Relaxed structures from a DFT study of these cases:
- a 2-atom Pd cluster on Ir(111)
- a single Pd adatom on Ir(111)
- a 3-atom Pd cluster on Ir(111)
- a 4-atom Pd cluster on Ir(111)
- a 5-atom Pd cluster on Ir(111)
- a 6-atom Pd cluster on Ir(111)

They can include metastable forms and reference structures, such as a clean host or a free molecule. Learned potentials proposed many of the starting structures, and made any amorphous part.

A slab (Ir64Pd), relaxed in r2SCAN+rVV10 with the first 32 atoms held:
65
Lattice="10.8442 0 0 5.4221 9.3913 0 0 0 25.1" pbc="T T F"
Ir 1.356 0.783 2
Ir 4.067 0.783 2
Ir 6.778 0.783 2
Ir 9.489 0.783 2
Ir 2.711 3.13 2
Ir 5.422 3.13 2
Ir 8.133 3.13 2
Ir 10.844 3.13 2
Ir 4.067 5.478 2
Ir 6.778 5.478 2
Ir 9.489 5.478 2
Ir 12.2 5.478 2
Ir 5.422 7.826 2
Ir 8.133 7.826 2
Ir 10.844 7.826 2
Ir 13.555 7.826 2
Ir 2.711 1.565 4.214
Ir 5.422 1.565 4.214
Ir 8.133 1.565 4.214
Ir 10.844 1.565 4.214
Ir 4.067 3.913 4.214
Ir 6.778 3.913 4.214
Ir 9.489 3.913 4.214
Ir 12.2 3.913 4.214
Ir 5.422 6.261 4.214
Ir 8.133 6.261 4.214
Ir 10.844 6.261 4.214
Ir 13.555 6.261 4.214
Ir 6.778 8.609 4.214
Ir 9.489 8.609 4.214
Ir 12.2 8.609 4.214
Ir 14.911 8.609 4.214
Ir 0.006 0.003 6.399
Ir 2.71 0.001 6.396
Ir 5.415 0.003 6.399
Ir 8.132 0.001 6.39
Ir 1.356 2.346 6.396
Ir 4.064 2.346 6.396
Ir 6.775 2.349 6.394
Ir 9.489 2.349 6.394
Ir 2.71 4.688 6.399
Ir 5.422 4.693 6.394
Ir 8.132 4.695 6.391
Ir 10.843 4.693 6.394
Ir 4.067 7.042 6.39
Ir 6.779 7.043 6.394
Ir 9.486 7.043 6.394
Ir 12.198 7.042 6.39
Ir 1.337 0.772 8.586
Ir 4.085 0.772 8.585
Ir 6.78 0.78 8.564
Ir 9.486 0.78 8.565
Ir 5.43 3.135 8.574
Ir 8.133 3.13 8.566
Ir 10.836 3.135 8.573
Ir 2.711 3.152 8.585
Ir 4.065 5.482 8.564
Ir 6.778 5.478 8.566
Ir 9.489 5.478 8.566
Ir 12.201 5.482 8.564
Ir 5.419 7.825 8.565
Ir 8.133 7.816 8.574
Ir 10.848 7.825 8.565
Ir 13.556 7.826 8.565
Pd 2.711 1.565 10.64

A slab (Ir64Pd), relaxed in r2SCAN+rVV10 with the first 32 atoms held:
65
Lattice="10.8442 0 0 5.4221 9.3913 0 0 0 25.1" pbc="T T F"
Ir 1.356 0.783 2
Ir 4.067 0.783 2
Ir 6.778 0.783 2
Ir 9.489 0.783 2
Ir 2.711 3.13 2
Ir 5.422 3.13 2
Ir 8.133 3.13 2
Ir 10.844 3.13 2
Ir 4.067 5.478 2
Ir 6.778 5.478 2
Ir 9.489 5.478 2
Ir 12.2 5.478 2
Ir 5.422 7.826 2
Ir 8.133 7.826 2
Ir 10.844 7.826 2
Ir 13.555 7.826 2
Ir 2.711 1.565 4.214
Ir 5.422 1.565 4.214
Ir 8.133 1.565 4.214
Ir 10.844 1.565 4.214
Ir 4.067 3.913 4.214
Ir 6.778 3.913 4.214
Ir 9.489 3.913 4.214
Ir 12.2 3.913 4.214
Ir 5.422 6.261 4.214
Ir 8.133 6.261 4.214
Ir 10.844 6.261 4.214
Ir 13.555 6.261 4.214
Ir 6.778 8.609 4.214
Ir 9.489 8.609 4.214
Ir 12.2 8.609 4.214
Ir 14.911 8.609 4.214
Ir 5.422 0 6.389
Ir 8.131 0 6.389
Ir 1.355 2.34 6.39
Ir 4.066 2.347 6.394
Ir 6.777 2.346 6.389
Ir 9.488 2.347 6.395
Ir 2.716 4.698 6.39
Ir 5.427 4.698 6.399
Ir 8.127 4.697 6.399
Ir 10.837 4.698 6.39
Ir 4.071 7.046 6.399
Ir 6.777 7.043 6.389
Ir 9.483 7.046 6.399
Ir 12.199 7.043 6.394
Ir 5.42 9.385 6.399
Ir 8.133 9.385 6.399
Ir 1.355 0.795 8.569
Ir 4.069 0.786 8.565
Ir 6.777 0.782 8.566
Ir 9.486 0.787 8.566
Ir 2.71 3.131 8.566
Ir 5.421 3.126 8.566
Ir 8.135 3.126 8.565
Ir 10.847 3.132 8.566
Ir 4.057 5.473 8.568
Ir 6.778 5.454 8.585
Ir 9.499 5.472 8.568
Ir 12.2 5.477 8.566
Ir 5.401 7.839 8.585
Ir 8.154 7.838 8.585
Ir 10.849 7.826 8.565
Ir 13.551 7.827 8.566
Pd 6.777 7.044 10.64

A slab (Ir64Pd), relaxed in RPBE with the first 32 atoms held:
65
Lattice="10.9924 0 0 5.4962 9.5197 0 0 0 25.4431" pbc="T T F"
Ir 1.375 0.794 2.027
Ir 4.122 0.794 2.027
Ir 6.871 0.794 2.027
Ir 9.619 0.794 2.027
Ir 2.748 3.173 2.027
Ir 5.496 3.173 2.027
Ir 8.244 3.173 2.027
Ir 10.992 3.173 2.027
Ir 4.122 5.553 2.027
Ir 6.871 5.553 2.027
Ir 9.619 5.553 2.027
Ir 12.367 5.553 2.027
Ir 5.496 7.933 2.027
Ir 8.244 7.933 2.027
Ir 10.992 7.933 2.027
Ir 13.74 7.933 2.027
Ir 2.748 1.586 4.272
Ir 5.496 1.586 4.272
Ir 8.244 1.586 4.272
Ir 10.992 1.586 4.272
Ir 4.122 3.966 4.272
Ir 6.871 3.966 4.272
Ir 9.619 3.966 4.272
Ir 12.367 3.966 4.272
Ir 5.496 6.347 4.272
Ir 8.244 6.347 4.272
Ir 10.992 6.347 4.272
Ir 13.74 6.347 4.272
Ir 6.871 8.727 4.272
Ir 9.619 8.727 4.272
Ir 12.367 8.727 4.272
Ir 15.115 8.727 4.272
Ir 0.008 0.005 6.485
Ir 2.748 0.002 6.482
Ir 5.489 0.005 6.485
Ir 8.245 0.001 6.474
Ir 1.376 2.379 6.482
Ir 4.121 2.379 6.482
Ir 6.869 2.381 6.478
Ir 9.62 2.381 6.478
Ir 2.748 4.751 6.485
Ir 5.497 4.758 6.478
Ir 8.245 4.76 6.476
Ir 10.992 4.758 6.478
Ir 4.123 7.139 6.474
Ir 6.873 7.14 6.478
Ir 9.617 7.14 6.478
Ir 12.366 7.139 6.474
Ir 1.355 0.782 8.701
Ir 4.141 0.782 8.702
Ir 6.874 0.79 8.677
Ir 9.615 0.79 8.677
Ir 2.748 3.195 8.701
Ir 5.506 3.179 8.684
Ir 8.244 3.174 8.679
Ir 10.983 3.179 8.685
Ir 4.121 5.558 8.677
Ir 6.87 5.553 8.679
Ir 9.618 5.553 8.679
Ir 12.367 5.558 8.677
Ir 5.492 7.931 8.677
Ir 8.244 7.922 8.685
Ir 10.997 7.931 8.677
Ir 13.74 7.933 8.677
Pd 2.748 1.587 10.805

A slab (Ir64Pd), relaxed in PBEsol with the first 32 atoms held:
65
Lattice="10.834 0 0 5.417 9.3825 0 0 0 25.0764" pbc="T T F"
Ir 1.355 0.782 1.998
Ir 4.063 0.782 1.998
Ir 6.772 0.782 1.998
Ir 9.48 0.782 1.998
Ir 2.708 3.127 1.998
Ir 5.417 3.127 1.998
Ir 8.125 3.127 1.998
Ir 10.834 3.127 1.998
Ir 4.063 5.473 1.998
Ir 6.772 5.473 1.998
Ir 9.48 5.473 1.998
Ir 12.188 5.473 1.998
Ir 5.417 7.819 1.998
Ir 8.125 7.819 1.998
Ir 10.834 7.819 1.998
Ir 13.542 7.819 1.998
Ir 2.708 1.564 4.21
Ir 5.417 1.564 4.21
Ir 8.125 1.564 4.21
Ir 10.834 1.564 4.21
Ir 4.063 3.909 4.21
Ir 6.772 3.909 4.21
Ir 9.48 3.909 4.21
Ir 12.189 3.909 4.21
Ir 5.417 6.255 4.21
Ir 8.125 6.255 4.21
Ir 10.834 6.255 4.21
Ir 13.542 6.255 4.21
Ir 6.772 8.601 4.21
Ir 9.48 8.601 4.21
Ir 12.188 8.601 4.21
Ir 14.897 8.601 4.21
Ir 0.006 0.004 6.394
Ir 2.709 0.002 6.394
Ir 5.411 0.004 6.394
Ir 8.126 0.001 6.386
Ir 1.356 2.345 6.394
Ir 4.061 2.345 6.394
Ir 6.77 2.347 6.39
Ir 9.481 2.347 6.39
Ir 2.709 4.684 6.394
Ir 5.418 4.689 6.39
Ir 8.126 4.691 6.388
Ir 10.834 4.689 6.39
Ir 4.064 7.037 6.386
Ir 6.774 7.037 6.39
Ir 9.478 7.037 6.39
Ir 12.188 7.037 6.386
Ir 1.334 0.77 8.577
Ir 4.083 0.77 8.577
Ir 6.775 0.779 8.555
Ir 9.476 0.779 8.555
Ir 5.425 3.132 8.565
Ir 8.125 3.128 8.557
Ir 10.826 3.132 8.565
Ir 2.709 3.151 8.577
Ir 4.062 5.478 8.555
Ir 6.772 5.473 8.557
Ir 9.479 5.473 8.557
Ir 12.189 5.478 8.555
Ir 5.413 7.817 8.555
Ir 8.125 7.809 8.565
Ir 10.838 7.817 8.555
Ir 13.542 7.819 8.555
Pd 2.708 1.564 10.619

A slab (Ir64Pd2), relaxed in r2SCAN+rVV10 with the first 32 atoms held:
66
Lattice="10.8442 0 0 5.4221 9.3913 0 0 0 25.1" pbc="T T F"
Ir 1.356 0.783 2
Ir 4.067 0.783 2
Ir 6.778 0.783 2
Ir 9.489 0.783 2
Ir 2.711 3.13 2
Ir 5.422 3.13 2
Ir 8.133 3.13 2
Ir 10.844 3.13 2
Ir 4.067 5.478 2
Ir 6.778 5.478 2
Ir 9.489 5.478 2
Ir 12.2 5.478 2
Ir 5.422 7.826 2
Ir 8.133 7.826 2
Ir 10.844 7.826 2
Ir 13.555 7.826 2
Ir 2.711 1.565 4.214
Ir 5.422 1.565 4.214
Ir 8.133 1.565 4.214
Ir 10.844 1.565 4.214
Ir 4.067 3.913 4.214
Ir 6.778 3.913 4.214
Ir 9.489 3.913 4.214
Ir 12.2 3.913 4.214
Ir 5.422 6.261 4.214
Ir 8.133 6.261 4.214
Ir 10.844 6.261 4.214
Ir 13.555 6.261 4.214
Ir 6.778 8.609 4.214
Ir 9.489 8.609 4.214
Ir 12.2 8.609 4.214
Ir 14.911 8.609 4.214
Ir 2.712 0 6.398
Ir 5.421 0.001 6.401
Ir 8.13 0 6.398
Ir 10.843 0.002 6.397
Ir 1.353 2.344 6.394
Ir 4.065 2.338 6.401
Ir 6.777 2.338 6.401
Ir 9.489 2.344 6.394
Ir 5.421 4.692 6.388
Ir 8.135 4.694 6.391
Ir 10.843 4.695 6.396
Ir 13.552 4.694 6.391
Ir 6.782 7.047 6.397
Ir 9.494 7.048 6.407
Ir 12.192 7.048 6.407
Ir 14.904 7.047 6.396
Ir 1.349 0.784 8.576
Ir 4.057 0.808 8.588
Ir 6.787 0.808 8.588
Ir 9.495 0.784 8.577
Ir 2.711 3.132 8.564
Ir 5.422 3.136 8.562
Ir 8.133 3.132 8.564
Ir 10.844 3.127 8.568
Ir 4.071 5.474 8.563
Ir 6.775 5.474 8.563
Ir 9.485 5.463 8.571
Ir 12.205 5.463 8.571
Ir 5.422 7.817 8.564
Ir 8.11 7.809 8.583
Ir 10.844 7.797 8.6
Ir 13.579 7.809 8.582
Pd 9.461 8.674 10.669
Pd 12.228 8.675 10.669

A slab (Ir64Pd2), relaxed in RPBE with the first 32 atoms held:
66
Lattice="10.9924 0 0 5.4962 9.5197 0 0 0 25.4431" pbc="T T F"
Ir 1.375 0.794 2.027
Ir 4.122 0.794 2.027
Ir 6.871 0.794 2.027
Ir 9.619 0.794 2.027
Ir 2.748 3.173 2.027
Ir 5.496 3.173 2.027
Ir 8.244 3.173 2.027
Ir 10.992 3.173 2.027
Ir 4.122 5.553 2.027
Ir 6.871 5.553 2.027
Ir 9.619 5.553 2.027
Ir 12.367 5.553 2.027
Ir 5.496 7.933 2.027
Ir 8.244 7.933 2.027
Ir 10.992 7.933 2.027
Ir 13.74 7.933 2.027
Ir 2.748 1.586 4.272
Ir 5.496 1.586 4.272
Ir 8.244 1.586 4.272
Ir 10.992 1.586 4.272
Ir 4.122 3.966 4.272
Ir 6.871 3.966 4.272
Ir 9.619 3.966 4.272
Ir 12.367 3.966 4.272
Ir 5.496 6.347 4.272
Ir 8.244 6.347 4.272
Ir 10.992 6.347 4.272
Ir 13.74 6.347 4.272
Ir 6.871 8.727 4.272
Ir 9.619 8.727 4.272
Ir 12.367 8.727 4.272
Ir 15.115 8.727 4.272
Ir 0 0.002 6.48
Ir 2.751 0.001 6.483
Ir 5.497 0.002 6.487
Ir 8.242 0.001 6.483
Ir 1.373 2.377 6.478
Ir 4.122 2.369 6.486
Ir 6.871 2.369 6.486
Ir 9.62 2.377 6.478
Ir 5.497 4.757 6.471
Ir 8.247 4.759 6.475
Ir 10.993 4.76 6.479
Ir 13.739 4.759 6.475
Ir 6.877 7.144 6.481
Ir 9.627 7.147 6.494
Ir 12.358 7.147 6.494
Ir 15.109 7.144 6.481
Ir 1.366 0.796 8.687
Ir 4.111 0.819 8.702
Ir 6.882 0.819 8.702
Ir 9.626 0.796 8.687
Ir 2.748 3.175 8.676
Ir 5.496 3.18 8.674
Ir 8.245 3.176 8.676
Ir 10.992 3.17 8.68
Ir 4.126 5.548 8.674
Ir 6.866 5.548 8.674
Ir 9.613 5.536 8.681
Ir 12.371 5.536 8.681
Ir 5.496 7.923 8.676
Ir 8.219 7.915 8.696
Ir 10.992 7.904 8.722
Ir 13.765 7.915 8.697
Pd 9.576 8.799 10.834
Pd 12.408 8.799 10.834

A slab (Ir64Pd2), relaxed in PBEsol with the first 32 atoms held:
66
Lattice="10.834 0 0 5.417 9.3825 0 0 0 25.0764" pbc="T T F"
Ir 1.355 0.782 1.998
Ir 4.063 0.782 1.998
Ir 6.772 0.782 1.998
Ir 9.48 0.782 1.998
Ir 2.708 3.127 1.998
Ir 5.417 3.127 1.998
Ir 8.125 3.127 1.998
Ir 10.834 3.127 1.998
Ir 4.063 5.473 1.998
Ir 6.772 5.473 1.998
Ir 9.48 5.473 1.998
Ir 12.188 5.473 1.998
Ir 5.417 7.819 1.998
Ir 8.125 7.819 1.998
Ir 10.834 7.819 1.998
Ir 13.542 7.819 1.998
Ir 2.708 1.564 4.21
Ir 5.417 1.564 4.21
Ir 8.125 1.564 4.21
Ir 10.834 1.564 4.21
Ir 4.063 3.909 4.21
Ir 6.772 3.909 4.21
Ir 9.48 3.909 4.21
Ir 12.189 3.909 4.21
Ir 5.417 6.255 4.21
Ir 8.125 6.255 4.21
Ir 10.834 6.255 4.21
Ir 13.542 6.255 4.21
Ir 6.772 8.601 4.21
Ir 9.48 8.601 4.21
Ir 12.188 8.601 4.21
Ir 14.897 8.601 4.21
Ir 0 0.002 6.392
Ir 2.711 0.001 6.395
Ir 5.417 0.001 6.399
Ir 8.124 0.001 6.396
Ir 1.353 2.342 6.39
Ir 4.062 2.337 6.396
Ir 6.773 2.337 6.396
Ir 9.482 2.342 6.391
Ir 5.417 4.689 6.383
Ir 8.128 4.69 6.387
Ir 10.834 4.691 6.391
Ir 13.541 4.69 6.387
Ir 6.776 7.041 6.391
Ir 9.486 7.043 6.403
Ir 12.183 7.043 6.403
Ir 14.892 7.041 6.392
Ir 1.347 0.783 8.567
Ir 4.053 0.809 8.58
Ir 6.781 0.809 8.58
Ir 9.486 0.783 8.567
Ir 2.708 3.13 8.554
Ir 5.417 3.135 8.552
Ir 8.126 3.13 8.555
Ir 10.834 3.124 8.559
Ir 4.066 5.468 8.553
Ir 6.767 5.468 8.553
Ir 9.474 5.457 8.561
Ir 12.193 5.457 8.561
Ir 5.417 7.81 8.554
Ir 8.101 7.801 8.576
Ir 10.834 7.787 8.588
Ir 13.566 7.801 8.576
Pd 9.464 8.665 10.647
Pd 12.203 8.665 10.647

A slab (Ir64Pd3), relaxed in r2SCAN+rVV10 with the first 32 atoms held:
67
Lattice="10.8442 0 0 5.4221 9.3913 0 0 0 25.1" pbc="T T F"
Ir 1.356 0.783 2
Ir 4.067 0.783 2
Ir 6.778 0.783 2
Ir 9.489 0.783 2
Ir 2.711 3.13 2
Ir 5.422 3.13 2
Ir 8.133 3.13 2
Ir 10.844 3.13 2
Ir 4.067 5.478 2
Ir 6.778 5.478 2
Ir 9.489 5.478 2
Ir 12.2 5.478 2
Ir 5.422 7.826 2
Ir 8.133 7.826 2
Ir 10.844 7.826 2
Ir 13.555 7.826 2
Ir 2.711 1.565 4.214
Ir 5.422 1.565 4.214
Ir 8.133 1.565 4.214
Ir 10.844 1.565 4.214
Ir 4.067 3.913 4.214
Ir 6.778 3.913 4.214
Ir 9.489 3.913 4.214
Ir 12.2 3.913 4.214
Ir 5.422 6.261 4.214
Ir 8.133 6.261 4.214
Ir 10.844 6.261 4.214
Ir 13.555 6.261 4.214
Ir 6.778 8.609 4.214
Ir 9.489 8.609 4.214
Ir 12.2 8.609 4.214
Ir 14.911 8.609 4.214
Ir 12.194 2.35 6.391
Ir 4.071 2.35 6.391
Ir 6.785 2.353 6.409
Ir 9.48 2.352 6.408
Ir 5.43 4.7 6.409
Ir 8.132 4.695 6.407
Ir 10.835 4.699 6.409
Ir 13.554 4.699 6.392
Ir 6.777 7.034 6.408
Ir 9.487 7.033 6.409
Ir 12.199 7.043 6.396
Ir 14.909 7.043 6.397
Ir 8.132 9.385 6.391
Ir 10.847 9.389 6.392
Ir 13.554 9.39 6.397
Ir 16.262 9.389 6.392
Ir 1.361 0.786 8.56
Ir 4.063 0.785 8.559
Ir 6.773 0.771 8.573
Ir 9.494 0.77 8.573
Ir 2.712 3.126 8.559
Ir 5.391 3.113 8.577
Ir 8.134 3.091 8.602
Ir 10.876 3.112 8.576
Ir 4.054 5.48 8.573
Ir 6.744 5.498 8.602
Ir 9.522 5.497 8.602
Ir 12.212 5.48 8.573
Ir 5.414 7.837 8.573
Ir 10.852 7.836 8.573
Ir 13.555 7.826 8.571
Ir 8.133 7.862 8.576
Pd 6.744 3.893 10.69
Pd 9.524 3.893 10.69
Pd 8.134 6.301 10.69

A slab (Ir64Pd3), relaxed in r2SCAN+rVV10 with the first 32 atoms held:
67
Lattice="10.8442 0 0 5.4221 9.3913 0 0 0 25.1" pbc="T T F"
Ir 1.356 0.783 2
Ir 4.067 0.783 2
Ir 6.778 0.783 2
Ir 9.489 0.783 2
Ir 2.711 3.13 2
Ir 5.422 3.13 2
Ir 8.133 3.13 2
Ir 10.844 3.13 2
Ir 4.067 5.478 2
Ir 6.778 5.478 2
Ir 9.489 5.478 2
Ir 12.2 5.478 2
Ir 5.422 7.826 2
Ir 8.133 7.826 2
Ir 10.844 7.826 2
Ir 13.555 7.826 2
Ir 2.711 1.565 4.214
Ir 5.422 1.565 4.214
Ir 8.133 1.565 4.214
Ir 10.844 1.565 4.214
Ir 4.067 3.913 4.214
Ir 6.778 3.913 4.214
Ir 9.489 3.913 4.214
Ir 12.2 3.913 4.214
Ir 5.422 6.261 4.214
Ir 8.133 6.261 4.214
Ir 10.844 6.261 4.214
Ir 13.555 6.261 4.214
Ir 6.778 8.609 4.214
Ir 9.489 8.609 4.214
Ir 12.2 8.609 4.214
Ir 14.911 8.609 4.214
Ir 1.363 2.35 6.399
Ir 4.067 2.348 6.4
Ir 6.77 2.35 6.399
Ir 9.489 2.348 6.387
Ir 2.716 4.699 6.411
Ir 5.418 4.699 6.411
Ir 8.128 4.701 6.399
Ir 10.85 4.701 6.399
Ir 4.067 7.038 6.411
Ir 6.778 7.044 6.4
Ir 9.489 7.048 6.397
Ir 12.2 7.044 6.4
Ir 5.424 9.384 6.399
Ir 8.137 9.389 6.397
Ir 10.841 9.389 6.397
Ir 13.553 9.384 6.399
Ir 1.351 0.785 8.564
Ir 4.067 0.774 8.579
Ir 6.782 0.785 8.564
Ir 9.489 0.79 8.562
Ir 2.689 3.106 8.587
Ir 5.444 3.106 8.587
Ir 8.139 3.127 8.562
Ir 10.838 3.127 8.562
Ir 4.067 5.478 8.586
Ir 6.81 5.472 8.587
Ir 9.489 5.473 8.564
Ir 12.167 5.472 8.587
Ir 8.141 7.83 8.579
Ir 10.837 7.83 8.579
Ir 5.433 7.857 8.587
Ir 13.545 7.857 8.587
Pd 4.067 3.861 10.691
Pd 5.468 6.287 10.691
Pd 13.51 6.287 10.691

A slab (Ir64Pd3), relaxed in RPBE with the first 32 atoms held:
67
Lattice="10.9924 0 0 5.4962 9.5197 0 0 0 25.4431" pbc="T T F"
Ir 1.375 0.794 2.027
Ir 4.122 0.794 2.027
Ir 6.871 0.794 2.027
Ir 9.619 0.794 2.027
Ir 2.748 3.173 2.027
Ir 5.496 3.173 2.027
Ir 8.244 3.173 2.027
Ir 10.992 3.173 2.027
Ir 4.122 5.553 2.027
Ir 6.871 5.553 2.027
Ir 9.619 5.553 2.027
Ir 12.367 5.553 2.027
Ir 5.496 7.933 2.027
Ir 8.244 7.933 2.027
Ir 10.992 7.933 2.027
Ir 13.74 7.933 2.027
Ir 2.748 1.586 4.272
Ir 5.496 1.586 4.272
Ir 8.244 1.586 4.272
Ir 10.992 1.586 4.272
Ir 4.122 3.966 4.272
Ir 6.871 3.966 4.272
Ir 9.619 3.966 4.272
Ir 12.367 3.966 4.272
Ir 5.496 6.347 4.272
Ir 8.244 6.347 4.272
Ir 10.992 6.347 4.272
Ir 13.74 6.347 4.272
Ir 6.871 8.727 4.272
Ir 9.619 8.727 4.272
Ir 12.367 8.727 4.272
Ir 15.115 8.727 4.272
Ir 8.245 0 6.479
Ir 4.128 2.383 6.475
Ir 6.879 2.386 6.494
Ir 9.61 2.386 6.494
Ir 12.361 2.383 6.475
Ir 5.506 4.764 6.494
Ir 8.244 4.76 6.496
Ir 10.983 4.764 6.494
Ir 13.741 4.764 6.475
Ir 4.122 7.14 6.479
Ir 6.871 7.129 6.494
Ir 9.617 7.129 6.494
Ir 12.367 7.14 6.479
Ir 8.244 9.513 6.475
Ir 10.996 9.518 6.475
Ir 16.485 9.518 6.475
Ir 1.378 0.796 8.671
Ir 4.118 0.796 8.67
Ir 6.866 0.779 8.683
Ir 9.623 0.779 8.683
Ir 8.245 3.133 8.72
Ir 2.748 3.168 8.67
Ir 5.465 3.155 8.69
Ir 11.024 3.155 8.69
Ir 4.108 5.556 8.683
Ir 6.836 5.573 8.72
Ir 9.653 5.573 8.72
Ir 12.381 5.556 8.683
Ir 5.487 7.944 8.683
Ir 11.002 7.944 8.683
Ir 13.741 7.933 8.682
Ir 8.245 7.97 8.69
Pd 6.82 3.937 10.854
Pd 9.669 3.937 10.854
Pd 8.244 6.405 10.854

A slab (Ir64Pd3), relaxed in PBEsol with the first 32 atoms held:
67
Lattice="10.834 0 0 5.417 9.3825 0 0 0 25.0764" pbc="T T F"
Ir 1.355 0.782 1.998
Ir 4.063 0.782 1.998
Ir 6.772 0.782 1.998
Ir 9.48 0.782 1.998
Ir 2.708 3.127 1.998
Ir 5.417 3.127 1.998
Ir 8.125 3.127 1.998
Ir 10.834 3.127 1.998
Ir 4.063 5.473 1.998
Ir 6.772 5.473 1.998
Ir 9.48 5.473 1.998
Ir 12.188 5.473 1.998
Ir 5.417 7.819 1.998
Ir 8.125 7.819 1.998
Ir 10.834 7.819 1.998
Ir 13.542 7.819 1.998
Ir 2.708 1.564 4.21
Ir 5.417 1.564 4.21
Ir 8.125 1.564 4.21
Ir 10.834 1.564 4.21
Ir 4.063 3.909 4.21
Ir 6.772 3.909 4.21
Ir 9.48 3.909 4.21
Ir 12.189 3.909 4.21
Ir 5.417 6.255 4.21
Ir 8.125 6.255 4.21
Ir 10.834 6.255 4.21
Ir 13.542 6.255 4.21
Ir 6.772 8.601 4.21
Ir 9.48 8.601 4.21
Ir 12.188 8.601 4.21
Ir 14.897 8.601 4.21
Ir 8.126 0 6.392
Ir 4.067 2.348 6.385
Ir 12.184 2.348 6.385
Ir 6.778 2.351 6.404
Ir 9.473 2.351 6.404
Ir 5.425 4.695 6.404
Ir 8.126 4.691 6.406
Ir 10.826 4.695 6.404
Ir 13.543 4.696 6.387
Ir 4.063 7.037 6.392
Ir 6.773 7.029 6.404
Ir 9.479 7.029 6.404
Ir 12.189 7.037 6.392
Ir 8.126 9.378 6.385
Ir 10.838 9.381 6.387
Ir 16.248 9.381 6.387
Ir 1.358 0.784 8.55
Ir 4.058 0.784 8.55
Ir 2.708 3.122 8.55
Ir 6.766 0.769 8.563
Ir 9.484 0.769 8.563
Ir 5.386 3.109 8.572
Ir 8.125 3.086 8.591
Ir 10.865 3.11 8.572
Ir 4.049 5.475 8.563
Ir 6.736 5.493 8.591
Ir 9.515 5.494 8.591
Ir 12.202 5.475 8.563
Ir 5.408 7.829 8.563
Ir 10.842 7.829 8.563
Ir 13.543 7.819 8.561
Ir 8.125 7.854 8.572
Pd 6.75 3.897 10.669
Pd 9.501 3.897 10.669
Pd 8.125 6.279 10.669

A slab (Ir64Pd4), relaxed in r2SCAN+rVV10 with the first 32 atoms held:
68
Lattice="10.8442 0 0 5.4221 9.3913 0 0 0 25.1" pbc="T T F"
Ir 1.356 0.783 2
Ir 4.067 0.783 2
Ir 6.778 0.783 2
Ir 9.489 0.783 2
Ir 2.711 3.13 2
Ir 5.422 3.13 2
Ir 8.133 3.13 2
Ir 10.844 3.13 2
Ir 4.067 5.478 2
Ir 6.778 5.478 2
Ir 9.489 5.478 2
Ir 12.2 5.478 2
Ir 5.422 7.826 2
Ir 8.133 7.826 2
Ir 10.844 7.826 2
Ir 13.555 7.826 2
Ir 2.711 1.565 4.214
Ir 5.422 1.565 4.214
Ir 8.133 1.565 4.214
Ir 10.844 1.565 4.214
Ir 4.067 3.913 4.214
Ir 6.778 3.913 4.214
Ir 9.489 3.913 4.214
Ir 12.2 3.913 4.214
Ir 5.422 6.261 4.214
Ir 8.133 6.261 4.214
Ir 10.844 6.261 4.214
Ir 13.555 6.261 4.214
Ir 6.778 8.609 4.214
Ir 9.489 8.609 4.214
Ir 12.2 8.609 4.214
Ir 14.911 8.609 4.214
Ir 2.717 0.005 6.395
Ir 5.428 0.003 6.414
Ir 8.126 0.002 6.413
Ir 10.838 0.005 6.394
Ir 6.777 2.34 6.417
Ir 4.072 2.351 6.411
Ir 9.482 2.351 6.41
Ir 12.199 2.354 6.392
Ir 5.422 4.688 6.404
Ir 8.133 4.688 6.404
Ir 10.847 4.697 6.398
Ir 13.552 4.697 6.398
Ir 6.777 7.042 6.388
Ir 9.497 7.045 6.398
Ir 12.199 7.043 6.399
Ir 14.902 7.044 6.399
Ir 1.356 0.782 8.56
Ir 4.028 0.776 8.584
Ir 6.777 0.769 8.592
Ir 9.526 0.776 8.583
Ir 2.699 3.134 8.575
Ir 10.856 3.134 8.575
Ir 5.386 3.156 8.596
Ir 8.168 3.155 8.595
Ir 4.063 5.489 8.572
Ir 6.778 5.512 8.577
Ir 9.491 5.488 8.571
Ir 12.199 5.473 8.581
Ir 5.428 7.828 8.559
Ir 8.127 7.828 8.559
Ir 10.821 7.801 8.586
Ir 13.578 7.801 8.586
Pd 5.373 1.526 10.72
Pd 8.181 1.525 10.72
Pd 6.779 3.927 10.686
Pd 12.199 8.525 10.696

A slab (Ir64Pd4), relaxed in r2SCAN+rVV10 with the first 32 atoms held:
68
Lattice="10.8442 0 0 5.4221 9.3913 0 0 0 25.1" pbc="T T F"
Ir 1.356 0.783 2
Ir 4.067 0.783 2
Ir 6.778 0.783 2
Ir 9.489 0.783 2
Ir 2.711 3.13 2
Ir 5.422 3.13 2
Ir 8.133 3.13 2
Ir 10.844 3.13 2
Ir 4.067 5.478 2
Ir 6.778 5.478 2
Ir 9.489 5.478 2
Ir 12.2 5.478 2
Ir 5.422 7.826 2
Ir 8.133 7.826 2
Ir 10.844 7.826 2
Ir 13.555 7.826 2
Ir 2.711 1.565 4.214
Ir 5.422 1.565 4.214
Ir 8.133 1.565 4.214
Ir 10.844 1.565 4.214
Ir 4.067 3.913 4.214
Ir 6.778 3.913 4.214
Ir 9.489 3.913 4.214
Ir 12.2 3.913 4.214
Ir 5.422 6.261 4.214
Ir 8.133 6.261 4.214
Ir 10.844 6.261 4.214
Ir 13.555 6.261 4.214
Ir 6.778 8.609 4.214
Ir 9.489 8.609 4.214
Ir 12.2 8.609 4.214
Ir 14.911 8.609 4.214
Ir 0.005 0.006 6.411
Ir 2.704 0.005 6.411
Ir 8.132 -0.001 6.379
Ir 1.355 2.347 6.404
Ir 4.058 2.349 6.411
Ir 9.496 2.35 6.411
Ir 6.777 2.351 6.391
Ir 2.708 4.687 6.411
Ir 5.421 4.695 6.399
Ir 8.132 4.695 6.399
Ir 10.845 4.687 6.411
Ir 4.069 7.041 6.391
Ir 6.777 7.043 6.399
Ir 9.484 7.041 6.391
Ir 12.198 7.044 6.379
Ir 10.844 9.39 6.379
Ir 1.357 0.745 8.6
Ir 4.095 0.766 8.585
Ir 6.779 0.778 8.557
Ir 9.463 0.768 8.586
Ir 2.743 3.149 8.598
Ir 5.437 3.131 8.574
Ir 8.119 3.131 8.574
Ir 10.813 3.15 8.6
Ir 4.074 5.491 8.574
Ir 6.778 5.478 8.574
Ir 9.481 5.492 8.574
Ir 12.2 5.51 8.585
Ir 5.416 7.814 8.574
Ir 8.142 7.813 8.574
Ir 10.851 7.83 8.557
Ir 13.552 7.829 8.557
Pd 2.762 1.535 10.692
Pd 10.795 1.536 10.693
Pd 12.199 3.973 10.692
Pd 1.358 2.35 12.709
